formula, case, method, remark, "solute binding energy relative to a substitutional site in bulk TiSi2, negative if bound [eV]"
Co on the Ti site at the (131) twin boundary in C54 TiSi2, "substituting on the most compressed Ti site, one solute atom per 0.73 nm², with a the shortest axis and c the longest", DFT (r2SCAN), not checked against measurements, 0.22